formula	case	method	distance from the C atom to its nearest neighbour, O (charge +4) [Å]	distance from the C atom to its nearest neighbour, O (charge +2) [Å]	distance from the C atom to its nearest neighbour, O (charge +1) [Å]	distance from the C atom to its nearest neighbour, O (charge -1) [Å]	distance from the C atom to its nearest neighbour, O (charge -2) [Å]
alpha-BeO	carbon interstitial (C_i)	DD-RSH-CAM	1.25	1.24	1.18	1.34	1.40